Within optB88-vdW//rev-vdW-DF2, RuH_ads → Ru_ads + H_ads on the (0001) surface of ruthenium (remark: this method puts whole depositions too far uphill) is found to have a reaction energy E_rxn, non-interacting separate adsorbates of -0.22 eV.